Computed values

Q: What does r²SCAN-L give for the ordered Ba0.5Sr0.5F(11-20) surface (space group #166) (8.8 Å slab)?
A: The computed band gap is 0.00 eV.

Task: estimate the GAM result for SrYAuSe3 (space group #11).
Answer: directional harmonic mean hole mass ⟨1/m_h*⟩⁻¹ 0.463 m0

Q: What does DFT-PBEsol give for a (100) thin film of Fe4Ni5 (~11 Å thick ({110} of the parent cubic lattice), outermost Fe replaced by Mn)?
A: The magnetic moment per atom is 1.65 μ_B/atom.

Q: What does DFT-r2SCAN give for a (100) film of SrCuO2 (about 9 Å thick, with Zn for the outermost Cu) (remark: doubtful: the cells may be in different spin or electronic states, so their differences needn't come from the stated change)?
A: The workfunction is 2.98 eV.

Task: estimate the BLYP result for BaPdCuSi (space group #160).
Answer: near-Fermi-level density of states (DOS, window half-width ≈ 0.2 eV) 0.436 states/eV per atom and average band velocity magnitude at E_F 6.068 10⁵ m/s

Task: estimate the DFT-r2SCAN result for K2TlCl3 (space group #71).
Answer: atomic volume 31.9 Å³ per atom

Task: estimate the DFT-r2SCAN result for the K2LiInAs2(110) surface (space group #64) (14.8 Å slab).
Answer: electron affinity 2.67 eV

Q: What does SG4 give for substitutional Si on the Ga site in Nb10Ga6C (space group #162) (substituted fraction x = 1/12) (remark: doubtful: it includes the strain energy of another functional's geometry)?
A: The substitutional energy is -1.12 eV.

Task: estimate the DFT-r2SCAN result for Hf2Zr2S7Te (space group Pm).
Answer: near-Fermi-level density of states (DOS, window half-width ≈ 0.4 eV) 0.133 states/eV per atom

Q: What does MS-B86bl give for a neutral vanadium vacancy (site 1 of 4) in V15Rh (space group #221) (in the rhodium-rich limit, using a cell of 32 atoms) (remark: doubtful: it includes the strain energy of another functional's geometry)?
A: The E_f is 2.65 eV.

Q: What does DFT-PBEsol give for Y2CuAl3 (space group #156)?
A: The lowest ω_opt(Γ) (< 0 if imaginary) is 90.73 1/cm.

Task: estimate the DFT-PBEsol result for YbPt2B (space group #180).
Answer: atomic volume 15.7 Å³ per atom

Task: estimate the r²SCAN+D3(BJ)-ATM result for the Ti6N5(110) surface (space group #12) (12.8 Å slab).
Answer: near-Fermi-level density of states (DOS, window half-width ≈ 0.2 eV) 0.486 states/eV per atom

Q: What does DFT-HSE06 give for the Cs2TiF4Cl2(010) surface (space group #12) (6.9 Å slab)?
A: The computed E_g^dir is 5.042 eV.

Q: What does DFT-HSE06 give for ZrMoWO8 (space group #8)?
A: The energy at which optical absorption first reaches 10 per micrometre is 4.610 eV, the R(589 nm) is 12.46 %, the refractive index n (λ = 589 nm) is 2.091, the k (589 nm) is 0.000, the refractive index n (λ = 193 nm) is 2.045 and the k (193 nm) is 1.152.

Task: estimate the DFT-r2SCAN result for substitutional Au on the Pd site (8-fold site) in Sr3LaPd4 (space group #123) (substituted fraction x = 1/16).
Answer: unit-cell edge length a 3.695 Å, lattice constant c 14.95 Å, avg. dopant–NN distance (8 neighbors) 3.248 Å and atomic volume change ΔΩ/Ω_0 0.460 %

Q: What does WC give for the (001) surface of TmSb (space group Fm-3m) (12.2 Å film)?
A: The magnetic moment per atom is 0.78 μ_B/atom.

Task: estimate the DFT-r2SCAN result for neutral Al on the Co site in TaCoAl2 (space group #123) (supercell of 32 atoms).
Answer: near-Fermi-level density of states (DOS, window half-width ≈ 0.4 eV) 0.350 states/eV per atom, near-E_F spin polarization 7.00 %, M_tot per cell 3.591 μ_B and maximum local spin moment 0.864 μ_B

Task: estimate the DFT-PBEsol result for a neutral As vacancy (site 2 of 2) in ordered In0.5Ga0.5As (space group #26) (32-atom host supercell, chemical potentials taken from the elemental phases).
Answer: E_f 2.40 eV

Task: estimate the DFT-HSE06 result for the CsTlZn2Sb2(11-20) surface (space group #164) (4.5 Å slab).
Answer: ionization energy 4.03 eV

Task: estimate the r²SCAN+rVV10 result for substitutional Ni on the Zn site in Zn2AlTe4 (space group #111) (substituted fraction x = 1/8).
Answer: near-Fermi-level density of states (DOS, window half-width ≈ 0.4 eV) 0.483 states/eV per atom

Task: estimate the r²SCAN+rVV10 result for a neutral Ge vacancy (next to 1 Ni, 3 Pt and 6 Ti) in Ti4Pt3NiGe4 (space group #38) (supercell of 24 atoms) (remark: doubtful).
Answer: M_tot per cell 0.281 μ_B and maximum local spin moment 0.077 μ_B

Q: What does DFT-HSE06 give for ordered ZnLuAl0.5Ga0.5SeTe3 (space group #1)?
A: The average distance between Ga and its 4 nearest neighbours is 2.591 Å.

Q: What does DFT-r2SCAN give for MnCu2Ge (space group Cmcm)?
A: The computed band gap is 0.00 eV.